First-principles data

RPBE ΔSCF on r²SCAN+rVV10 geometries gives a C atom (in CH3; bonded to 3 H, and to 3 Rh of the surface) of reacted ZnMe2 (split into CH3Zn (on Rh) and CH3 (on Rh)) on pristine Rh(111) (coverage 1.01 × 10¹⁴ cm⁻²) (remark: not checked against measurements; other products may be lower) a core-level C 1s binding-energy shift (relative to C bonded to 3 H and Zn in gaseous ZnMe2, after adding the adsorbate-free surface's work function) of -0.48 eV.
RPBE ΔSCF on r²SCAN+rVV10 geometries gives a C atom (in C2H4O; bonded to O and C, and to 3 W of the surface) of reacted acetic acid (split into C2H4O (on W) and O (on W)) on pristine W(110) (coverage 0.88 × 10¹⁴ cm⁻²) (remark: not checked against measurements; other products may be lower) a C 1s CLS (reference: C bonded to 2 O and C in AcOH gas, adsorbate-free surface WF added) of -5.48 eV.